First-principles data

tetragonal Cs2CuBiCl6 (space group I4/mmm, No. 139), at the lattice parameters of Cs2CuAuCl6 by GAM => elastic constant C33 24.26 GPa, elastic constant C44 9.42 GPa, Poisson's ratio (Hill average) 0.414, longitudinal speed of sound in a polycrystal 2.783 km/s, transverse speed of sound in a polycrystal 1.067 km/s, elastic Debye temperature 114.8 K